Computed values

Rb$_{3}$ReO$_{5}$ [P2$_{1}$, #4]
functional: r²SCAN0
static relative permittivity: 6.3